Simulation summary

tetragonal (P42/nmc) ZrO2:Lu with Lu at a cation-site fraction of 6.25% and compensating V_O at an O-site fraction of 1.56%, coherent with the (111) plane of the polar phase at +2% biaxial strain, in its own most stable orientation, one SQS supercell (Zr30Lu2O63) / r2SCAN+rVV10 (remark: not checked against measurements; the tetragonal cell is distorted, and is tetragonal only on average) / shortest lattice parameter of the pseudocubic cell: 5.123 Å / intermediate edge length of the pseudocubic cell: 5.133 Å / longest edge of the pseudocubic cell: 5.237 Å
tetragonal (P42/nmc) Hf0.5Zr0.5O2 doped with 6.25 at.% Si (cation basis), coherent with the (111) plane of the polar phase at -2% biaxial strain, in its own most stable orientation, one SQS supercell (Hf15Zr15Si2O64) / DFT-LDA (remark: not checked against measurements; the tetragonal cell is distorted, and is tetragonal only on average) / shortest lattice parameter of the pseudocubic cell: 5.004 Å / intermediate edge length of the pseudocubic cell: 5.035 Å / longest edge of the pseudocubic cell: 5.143 Å
antipolar orthorhombic (Pbca) Hf0.5Zr0.5O2 with Sn on 12.5% of the cation sites, stress-free, one quasi-random Hf14Zr14Sn4O64 cell / DFT-LDA (remark: not checked against measurements) / shortest lattice parameter of the pseudocubic cell: 4.969 Å / intermediate edge length of the pseudocubic cell: 5.018 Å / longest edge of the pseudocubic cell: 5.190 Å
P21/c monoclinic phase of ZrO2 with Al dopants at 6.25% of cation sites and charge-neutralizing O vacancies at 1.56% of sites, coherent with the (001) plane of the polar phase at -2% biaxial strain, in its own most stable orientation, one SQS supercell (Zr30Al2O63) / r2SCAN+rVV10 (remark: not checked against measurements) / shortest lattice parameter of the pseudocubic cell: 4.943 Å / intermediate edge length of the pseudocubic cell: 5.151 Å / longest edge of the pseudocubic cell: 5.362 Å
tetragonal (P42/nmc) HfO2:Sr with Sr at a cation-site fraction of 3.12% and compensating V_O at an O-site fraction of 1.56%, coherent with the (001) plane of the polar phase at -3% biaxial strain, in its own most stable orientation, one SQS supercell (Hf31SrO63) / r2SCAN meta-GGA (remark: not checked against measurements; the tetragonal cell is distorted, and is tetragonal only on average) / shortest lattice parameter of the pseudocubic cell: 4.884 Å / intermediate edge length of the pseudocubic cell: 5.101 Å / longest edge of the pseudocubic cell: 5.272 Å
O-deficient Ca-doped monoclinic Hf0.5Zr0.5O2 (P21/c), 3.12% of cations replaced by Ca, 1.56% of O sites vacant to balance the dopant and 1.56% more vacant and uncompensated, fully relaxed Zr16Hf15CaO62 supercell, one special quasi-random structure / r2SCAN+rVV10 (remark: not checked against measurements) / shortest lattice parameter of the pseudocubic cell: 5.119 Å / intermediate edge length of the pseudocubic cell: 5.207 Å / longest edge of the pseudocubic cell: 5.286 Å
P21/c monoclinic phase of ZrO2 with La dopants at 6.25% of cation sites and charge-neutralizing O vacancies at 1.56% of sites, coherent with the (001) plane of the polar phase at +3% biaxial strain, in its own most stable orientation, one SQS supercell (Zr30La2O63) / r2SCAN+rVV10 (remark: not checked against measurements) / shortest lattice parameter of the pseudocubic cell: 5.141 Å / intermediate edge length of the pseudocubic cell: 5.239 Å / longest edge of the pseudocubic cell: 5.459 Å
monoclinic HfO2 of space group P21/c doped with La at a 6.25% cation-site fraction and F at a 3.12% anion-site fraction, fully relaxed Hf30La2O62F2 supercell, one special quasi-random structure / r2SCAN+rVV10 (remark: not checked against measurements) / shortest lattice parameter of the pseudocubic cell: 5.150 Å / intermediate edge length of the pseudocubic cell: 5.211 Å / longest edge of the pseudocubic cell: 5.306 Å
tetragonal (P42/nmc) Hf0.5Zr0.5O2:Gd with Gd at a cation-site fraction of 6.25% and compensating V_O at an O-site fraction of 1.56%, coherent with the (111) plane of the polar phase at -1% biaxial strain, in its own most stable orientation, one SQS supercell (Hf15Zr15Gd2O63) / GGA-PBEsol (remark: not checked against measurements) / shortest lattice parameter of the pseudocubic cell: 5.085 Å / intermediate edge length of the pseudocubic cell: 5.106 Å / longest edge of the pseudocubic cell: 5.148 Å
non-polar orthorhombic (Pbcn) HfO2 with Sm on 6.25% of the cation sites and compensating vacancies on 1.56% of the O sites, stress-free, one quasi-random Hf30Sm2O63 cell / GGA-PBEsol (remark: not checked against measurements) / shortest lattice parameter of the pseudocubic cell: 4.979 Å / intermediate edge length of the pseudocubic cell: 5.202 Å / longest edge of the pseudocubic cell: 5.653 Å
tetragonal (P42/nmc) ZrO2 with Ga on 12.5% of the cation sites and compensating vacancies on 3.12% of the O sites, clamped to the polar phase's (001) plane at -2% biaxial strain, in its own lowest orientation, one quasi-random Zr28Ga4O62 cell / r2SCAN+rVV10 (remark: not checked against measurements; the tetragonal cell is distorted, and is tetragonal only on average) / shortest lattice parameter of the pseudocubic cell: 4.942 Å / intermediate edge length of the pseudocubic cell: 5.157 Å / longest edge of the pseudocubic cell: 5.171 Å
Hf0.5Zr0.5O2 in the tetragonal P42/nmc structure with Gd replacing 6.25% of the cations and F replacing 3.12% of the anions, fully relaxed Hf15Zr15Gd2O62F2 supercell, one special quasi-random structure / r2SCAN meta-GGA (remark: not checked against measurements; the tetragonal cell has distorted in this method) / shortest lattice parameter of the pseudocubic cell: 5.114 Å / intermediate edge length of the pseudocubic cell: 5.122 Å / longest edge of the pseudocubic cell: 5.229 Å
tetragonal (P42/nmc) ZrO2:Gd with Gd at a cation-site fraction of 6.25% and compensating V_O at an O-site fraction of 1.56%, coherent with the (111) plane of the polar phase at -1% biaxial strain, in its own most stable orientation, one SQS supercell (Zr30Gd2O63) / r2SCAN meta-GGA (remark: not checked against measurements) / shortest lattice parameter of the pseudocubic cell: 5.099 Å / intermediate edge length of the pseudocubic cell: 5.111 Å / longest edge of the pseudocubic cell: 5.217 Å
Hf0.5Zr0.5O2:Lu,Ta (6.25 and 6.25 cat%, respectively) in the monoclinic P21/c phase, fully relaxed Hf14Zr14Lu2Ta2O64 supercell, one special quasi-random structure / DFT-LDA (remark: not checked against measurements) / shortest lattice parameter of the pseudocubic cell: 5.069 Å / intermediate edge length of the pseudocubic cell: 5.161 Å / longest edge of the pseudocubic cell: 5.227 Å
P21/c monoclinic phase of Hf0.5Zr0.5O2 with Sc dopants at 6.25% of cation sites and charge-neutralizing O vacancies at 1.56% of sites, coherent with the (111) plane of the polar phase at -1% biaxial strain, in its own most stable orientation, one SQS supercell (Hf15Zr15Sc2O63) / GGA-PBEsol (remark: not checked against measurements; the monoclinic phase is strongly distorted) / shortest lattice parameter of the pseudocubic cell: 5.055 Å / intermediate edge length of the pseudocubic cell: 5.157 Å / longest edge of the pseudocubic cell: 5.348 Å
tetragonal (P42/nmc) Hf0.5Zr0.5O2 with Sn on 6.25% of the cation sites, clamped to the polar phase's (001) plane at -2% biaxial strain, in its own lowest orientation, one quasi-random Hf15Zr15Sn2O64 cell / r2SCAN+rVV10 (remark: not checked against measurements; the tetragonal cell is distorted, and is tetragonal only on average) / shortest lattice parameter of the pseudocubic cell: 4.936 Å / intermediate edge length of the pseudocubic cell: 5.150 Å / longest edge of the pseudocubic cell: 5.246 Å
antipolar orthorhombic Pbca HfO2, epitaxially strained to the (001) plane of the polar phase at 0% biaxial strain, in its own lowest-energy orientation / r2SCAN meta-GGA (remark: not checked against measurements) / shortest lattice parameter of the pseudocubic cell: 5.010 Å / intermediate edge length of the pseudocubic cell: 5.030 Å / longest edge of the pseudocubic cell: 5.247 Å
HfO2 (Pbcn, SG 60) with aluminum at 6.25% of cation sites, charge neutrality being kept by oxygen vacancies at 1.56% of oxygen sites, coherent with the (001) plane of the polar phase at -2% biaxial strain, in its own most stable orientation, one SQS supercell (Hf30Al2O63) / r2SCAN+rVV10 (remark: not checked against measurements) / shortest lattice parameter of the pseudocubic cell: 4.898 Å / intermediate edge length of the pseudocubic cell: 5.118 Å / longest edge of the pseudocubic cell: 5.662 Å
Y-doped t-HfO2 (P42/nmc) with 6.25% cation substitution, 1.56% charge-compensating and 1.56% uncompensated O vacancies per O site, fully relaxed Hf30Y2O62 supercell, one special quasi-random structure / DFT-LDA (remark: not checked against measurements; the tetragonal cell is distorted, and is tetragonal only on average) / shortest lattice parameter of the pseudocubic cell: 5.030 Å / intermediate edge length of the pseudocubic cell: 5.034 Å / longest edge of the pseudocubic cell: 5.097 Å
tetragonal P42/nmc Hf0.5Zr0.5O2 with Lu and Ta substituting 12.5% and 12.5% of the cations, respectively, fully relaxed Hf12Zr12Lu4Ta4O64 supercell, one special quasi-random structure / r2SCAN+rVV10 (remark: not checked against measurements) / shortest lattice parameter of the pseudocubic cell: 5.079 Å / intermediate edge length of the pseudocubic cell: 5.091 Å / longest edge of the pseudocubic cell: 5.180 Å
antipolar orthorhombic Pbca Hf0.5Zr0.5O2, coherent with the (001) plane of the polar phase at +1% biaxial strain, in its own most stable orientation, one SQS supercell (Hf16Zr16O64) / r2SCAN meta-GGA (remark: not checked against measurements) / shortest lattice parameter of the pseudocubic cell: 4.988 Å / intermediate edge length of the pseudocubic cell: 5.101 Å / longest edge of the pseudocubic cell: 5.319 Å
ZrO2:Al,Ta (12.5 and 12.5 cat%, respectively) in the monoclinic P21/c phase, fully relaxed Zr24Al4Ta4O64 supercell, one special quasi-random structure / DFT-LDA (remark: not checked against measurements) / shortest lattice parameter of the pseudocubic cell: 5.021 Å / intermediate edge length of the pseudocubic cell: 5.069 Å / longest edge of the pseudocubic cell: 5.231 Å
Ge-doped orthorhombic Pbcn HfO2 with 18.8% of cation sites doped, fully relaxed Hf26Ge6O64 supercell, one special quasi-random structure / r2SCAN+rVV10 (remark: not checked against measurements) / shortest lattice parameter of the pseudocubic cell: 4.832 Å / intermediate edge length of the pseudocubic cell: 5.100 Å / longest edge of the pseudocubic cell: 5.585 Å
P21/c monoclinic phase of Hf0.5Zr0.5O2 with La dopants at 6.25% of cation sites and charge-neutralizing O vacancies at 1.56% of sites, coherent with the (001) plane of the polar phase at 0% biaxial strain, in its own most stable orientation, one SQS supercell (Hf15Zr15La2O63) / GGA-PBEsol (remark: not checked against measurements) / shortest lattice parameter of the pseudocubic cell: 5.060 Å / intermediate edge length of the pseudocubic cell: 5.271 Å / longest edge of the pseudocubic cell: 5.289 Å